Fe1 Mn1 Pd6 (P4/mmm), +1.5% biaxial strain in the (001) plane / PBEsol / out-of-plane strain ε<sub>⊥</sub> for the (001) orientation -1.905 %
ordered GaTe<sub>0.5</sub>Se<sub>0.25</sub>S<sub>0.25</sub> (P3m1) / PBEsol0 / theoretical band gap 1.38 eV
cubic SrF<sub>2</sub> (Fm-3m) / rev-vdW-DF2 / effective mass of electrons 0.51 m_e
Co1 K2 Ni1 O4 (P-3m1) / SevenNet-0 (machine-learned potential) (remark: without LO-TO splitting) / highest optical phonon frequency at Γ 453 cm-1
La1 Re3 Si2 (P6/mmm), +3% biaxial strain in the (0001) plane / PET-OMAD-S (machine-learned potential) / cell volume per atom 17.5 Å³/atom
B2 Pb1 S7 Sc2 (R32) / r2SCAN / cell volume per atom 29.9 Å³/atom
N5 Ta2 Ti2 V1 (I4mm) / PBEsol / enthalpy of formation -1.47 eV per atom
ordered Si<sub>0.5</sub>Ge<sub>2.5</sub>N<sub>4</sub> (Pm) / r2SCAN / a 7.966 Å / unit-cell edge length b 3.052 Å / c 7.980 Å / density ρ 4.968 g/cm³ / mean distance to the closest neighbouring atom 1.805 Å / conventional unit-cell parameter β 119.9 degrees
Cd2ZnS3 (C2), -1% biaxial strain in the (001) plane / PBEsol / d<sub>max</sub> from S to its first coordination shell 2.518 Å / out-of-plane strain ε<sub>⊥</sub> for the (001) orientation 1.195 %
Cr1 O6 V1 W1 (P-42<sub>1</sub>m), -1.2% biaxial strain in the (001) plane / MACE-MPA-0 (machine-learned potential) / elastic strain energy 3.033 meV atom⁻¹ / average in-plane normal stress (+ tensile, − compressive) -3.674 GPa
hcp Cu / r2SCAN / average DOS within approximately ±0.2 eV of the Fermi level 0.311 states/eV per atom
ordered In<sub>0.5</sub>Ga<sub>0.5</sub>S (R3m) / PBE+D3(BJ) / effective mass of electrons 0.16 m_e